formula	symmetry	case	method	remark	log₁₀(N_vac/N_host) for a trapped N fraction of 0.5 at T = 100 °C	log₁₀(N_vac/N_host) for a trapped N fraction of 0.5 at T = 400 °C	log₁₀(N_vac/N_host) for a trapped N fraction of 0.5 at T = 800 °C
Ni3Al	Pm-3m	N trapped at a vacancy of Ni	r2SCAN	not checked against measurements; run without spin, though r2SCAN would give the crystal moments	-7.0	-4.3	-3.1
hexagonal Ti₂AlC (titanium aluminum carbide)	P6₃/mmc	N bound to the C vacancy	r2SCAN	not checked against measurements	-54.7	-30.6	-19.4